DFT results

cubic ordered Mg$_{0.125}$Zn$_{0.875}$Se [F$\bar{4}$3m], $\mathrm{F_{Se}}$, an ordered alloy, on the 16e site with 3 Zn + 1 Mg neighbours at a mean 2.47 Å
functional: r²SCAN
Bader charge of the F atom in charge state +1: -0.87 e
Bader charge of the F atom in charge state -1: -0.90 e